Compound, Space group, System, Functional, Remark, Result, expt.
MoSeTe, P-3m1, "sheet, 1 layer", DFT-LDA, -, direction-averaged hole mass mh (harmonic mean) 0.804 m_e, -
orthorhombic InS (001) surface, -, 3.9 Å thin film, DFT (PBEsol), -, EA 4.15 eV, -
Ga2Al6P7N, "Cm, No. 8", -, DFT (PBE), -, average distance from N to its 4 nearest neighbors 2.027 Å; average distance from P to its 4 nearest neighbors 2.374 Å, -
GeSi2N4, Pm, "neutral Ge vacancy (site 2 of 2), 28-atom cell", DFT (PBEsol), -, calculated widest band gap in the vicinity of the Fermi level 2.782 eV; calculated energy of the lowest unoccupied state relative to the highest occupied state 0.000 eV, -
rock salt PbS, -, -, HSE06 hybrid DFT, -, calculated lowest direct bandgap 0.702 eV, "smallest direct gap 0.41 eV (rocksalt, 300 K, direct)"
GeSiN2O, Cm, "(010) surface, 6.0 Å film", PBE+D3(BJ), doubtful: it includes the strain energy of another functional's geometry, specific surface energy 2.03 J/m², -
ordered In0.5Ga0.5AlO3, "Cm, No. 8", -, DFT (PBE), -, electron effective mass 0.29 m_e, -
ordered Zr0.5Ti0.5O2 (100) surface, "P2_1, No. 4", 14.5 Å thin film, DFT (PBE), -, ionization potential (IP) 7.00 eV, -
collapsed tetragonal Fe2CaAs2 (101) surface, -, 11.0 Å thin film, DFT (PBE), doubtful: it includes the strain energy of another functional's geometry, specific surface energy 1.35 J/m², -
GaZnPtBa, "R3m, No. 160", -, PET-MAD-S 1.6 (machine-learned potential), -, volume 24.5 Å³/atom, -
AlB2-type ZrB2, "P6/mmm, No. 191", "neutral zirconium vacancy, supercell of 24 atoms, under boron-rich conditions", WC, doubtful: it includes the strain energy of another functional's geometry, defect formation enthalpy ΔHf 2.94 eV, -
L10 PdPt, -, biaxially strained by -0.75% in the (001) plane, DFT (PBE), -, lattice parameter along the a axis 2.772 Å; c lattice constant 3.986 Å, -
MoTaS2Se2, "P-6m2, No. 187", -, PBE+D3(BJ), doubtful, density of electronic states g(E) within roughly 0.4 eV on either side of the Fermi level 0.392 states/eV per atom, -
WNbSe3S, "Cm, No. 8", -, PBE+D3(BJ), -, mass per unit volume 7.684 g/cm³; avg. NN distance rNN 2.491 Å; lattice parameter along the a axis 11.53 Å; lattice parameter b 6.638 Å; c lattice constant 7.240 Å; conventional-cell β 121.6 degrees, -
ScIn3O6, R3, "Ca substituting for Sc, 1 in 4", DFT (PBEsol), -, substitution energy 4.03 eV, -
ordered InP0.25As0.75, "Pmm2, No. 25", "substitutional tellurium on the arsenic site (site 1 of 2), 1-in-12 replacement", r2SCAN meta-GGA, doubtful: it includes the strain energy of another functional's geometry, substitution energy 0.77 eV, -